1. O vacancy near the interface between amorphous SiO2 and monolayer MoS2, SiO2 on top, 3.5 Å from interface 2 in a-SiO2, coordinated by 2 Si: HSE06+D3(BJ) (remark: one site in one model; a metastable level; includes a wider rearrangement of the stack; not converged with the cell's size; this method missed its lab check; includes rebonding) mass-weighted displacement ΔQ between the charge states (+1/0) 18.4 amu^½ Å